Calculated properties

Crystal  Space group  System  Theory  Result  experiment
ditellurium pentoxide (Te2O5)  P2_1  -  r2SCAN+rVV10  ρ_calc 5.76 g cm⁻³; E_hull (compound itself excluded from the hull) 1 meV/atom; E_coh per atom 3.82 eV atom⁻¹  density = 5.69 g/cm³
Ce2Ru2In  Cmmm  -  r²SCAN  ρ_calc 8.92 g cm⁻³; E_hull (compound itself excluded from the hull) 84 meV/atom; E_coh per atom 5.08 eV atom⁻¹; DOS at EF 0.92 per eV per atom  -
CuIn3P2Te2  P-4m2  -  r2SCAN+rVV10  ρ_calc 5.46 g cm⁻³; E_hull (compound itself excluded from the hull) 12 meV/atom; E_coh per atom 3.35 eV atom⁻¹  -
Mg3VO6  R-3  -  r²SCAN  ρ_calc 3.51 g cm⁻³; E_hull (compound itself excluded from the hull) 218 meV/atom; E_coh per atom 5.21 eV atom⁻¹; DOS at EF 0.58 per eV per atom  -
ZnHfO3  R-3c  -  r²SCAN  ρ_calc 8.21 g cm⁻³; E_hull (compound itself excluded from the hull) 79 meV/atom; E_coh per atom 6.13 eV atom⁻¹  -
Sr3Cu2Fe2O5S2  I4/mmm  -  r²SCAN  ρ_calc 5.32 g cm⁻³; E_hull (compound itself excluded from the hull) -6 meV/atom; E_coh per atom 5.01 eV atom⁻¹  -
Fe3Co7  C2/m  -  r²SCAN  ρ_calc 8.57 g cm⁻³; E_hull (compound itself excluded from the hull) 17 meV/atom; E_coh per atom 4.82 eV atom⁻¹; DOS at EF 0.71 per eV per atom  -
HfNb3  Fm-3m  -  r²SCAN  ρ_calc 10.06 g cm⁻³; E_hull (compound itself excluded from the hull) 83 meV/atom; DOS at EF 1.71 per eV per atom  -
Ti4Tc3Pt  Pmmm  -  r²SCAN  ρ_calc 9.47 g cm⁻³; E_hull (compound itself excluded from the hull) -4 meV/atom; E_coh per atom 6.15 eV atom⁻¹; DOS at EF 0.45 per eV per atom  -
Na2Sb4O7  C2/c  -  r²SCAN  ρ_calc 4.49 g cm⁻³; E_hull (compound itself excluded from the hull) -11 meV/atom; E_coh per atom 4.05 eV atom⁻¹  density = 4.58 g/cm³
Ba2In2O5  Ima2  -  r²SCAN  ρ_calc 6.33 g cm⁻³; E_hull (compound itself excluded from the hull) 1 meV/atom; E_coh per atom 4.88 eV atom⁻¹  -
Pr3Pd2Ge3  Cmcm  -  r²SCAN  ρ_calc 7.61 g cm⁻³; E_hull (compound itself excluded from the hull) 7 meV/atom; DOS at EF 0.32 per eV per atom  -
La12Co5In  Immm  no spin  r²SCAN  ρ_calc 6.80 g cm⁻³; E_coh per atom 4.16 eV atom⁻¹; DOS at EF 0.859 per eV per atom  -
ordered CdSe0.8S0.2  P3m1  -  r2SCAN+rVV10  ρ_calc 5.45 g cm⁻³; E_hull (compound itself excluded from the hull) 5 meV/atom; E_coh per atom 2.79 eV atom⁻¹  -
monoclinic aluminium niobate  C2/m  -  r²SCAN  ρ_calc 4.31 g cm⁻³; E_coh per atom 6.60 eV atom⁻¹  -
heideite (FeTi2S4)  -  -  r²SCAN  ρ_calc 3.92 g cm⁻³; E_hull (compound itself excluded from the hull) 2 meV/atom; E_coh per atom 5.02 eV atom⁻¹; DOS at EF 0.39 per eV per atom  density = 3.95 g/cm³ (heideite)
Co5Sn7  I4mm  -  r²SCAN  ρ_calc 8.80 g cm⁻³; E_hull (compound itself excluded from the hull) 80 meV/atom; E_coh per atom 3.79 eV atom⁻¹; DOS at EF 0.41 per eV per atom  -
Ag2HgSnSe2S2  C2  -  r2SCAN+rVV10  ρ_calc 6.11 g cm⁻³; E_hull (compound itself excluded from the hull) 29 meV/atom; E_coh per atom 3.04 eV atom⁻¹  -
ZrMn6Si6  P6/mmm  -  r²SCAN  ρ_calc 5.80 g cm⁻³; E_hull (compound itself excluded from the hull) 3 meV/atom; E_coh per atom 4.52 eV atom⁻¹; DOS at EF 0.23 per eV per atom  -
YSb3Te6  P2_1/m  -  r2SCAN+rVV10  ρ_calc 6.08 g cm⁻³; E_hull (compound itself excluded from the hull) 33 meV/atom; E_coh per atom 3.26 eV atom⁻¹  -
Rb2SiI6  Fm-3m  -  r2SCAN+rVV10  ρ_calc 4.54 g cm⁻³; E_hull (compound itself excluded from the hull) 79 meV/atom; E_coh per atom 2.59 eV atom⁻¹  -
Zr3NbC4  Pm-3m  -  r²SCAN  ρ_calc 6.85 g cm⁻³; E_hull (compound itself excluded from the hull) 17 meV/atom; E_coh per atom 7.66 eV atom⁻¹; DOS at EF 0.22 per eV per atom  -
CuAgAu2  P4/mmm  -  r²SCAN  ρ_calc 14.72 g cm⁻³; E_hull (compound itself excluded from the hull) -2 meV/atom; E_coh per atom 3.47 eV atom⁻¹; DOS at EF 0.27 per eV per atom  -
Mg4PtCu  I422  -  r²SCAN  ρ_calc 5.42 g cm⁻³; E_hull (compound itself excluded from the hull) 23 meV/atom; E_coh per atom 3.16 eV atom⁻¹; DOS at EF 0.36 per eV per atom  -
Y4AsS3  R-3m  -  r²SCAN  ρ_calc 4.97 g cm⁻³; E_hull (compound itself excluded from the hull) 9 meV/atom; E_coh per atom 5.69 eV atom⁻¹; DOS at EF 0.40 per eV per atom  -
Dy4NiZn  F-43m  -  r²SCAN  ρ_calc 8.95 g cm⁻³; E_hull (compound itself excluded from the hull) 2 meV/atom; DOS at EF 0.77 per eV per atom  -
Sr-åkermanite (strontium magnesium disilicate)  P-42_1m  -  r²SCAN  ρ_calc 3.68 g cm⁻³; E_hull (compound itself excluded from the hull) -18 meV/atom; E_coh per atom 6.12 eV atom⁻¹  -
trimanganese tetraoxide (Mn3O4)  I4_1/amd  -  r2SCAN+U  ρ_calc 4.80 g cm⁻³; E_hull (compound itself excluded from the hull) -57 meV/atom  density = 4.86 g/cm³ (hausmannite)
Ca2CuZn2P3  P63/mmc  -  r2SCAN+rVV10  ρ_calc 4.12 g cm⁻³; E_hull (compound itself excluded from the hull) -1 meV/atom; E_coh per atom 3.73 eV atom⁻¹  -
FeCo4Ga  C2/m  -  r²SCAN  ρ_calc 8.71 g cm⁻³; E_hull (compound itself excluded from the hull) 57 meV/atom; E_coh per atom 4.52 eV atom⁻¹; DOS at EF 0.68 per eV per atom  -
MnCu4Sn  F-43m  -  r²SCAN  ρ_calc 8.56 g cm⁻³; E_hull (compound itself excluded from the hull) 5 meV/atom; E_coh per atom 3.72 eV atom⁻¹; DOS at EF 0.15 per eV per atom  -
Sr2Pd3Si5  Ibam  -  r²SCAN  ρ_calc 5.78 g cm⁻³; E_hull (compound itself excluded from the hull) -7 meV/atom; E_coh per atom 4.58 eV atom⁻¹; DOS at EF 0.32 per eV per atom  -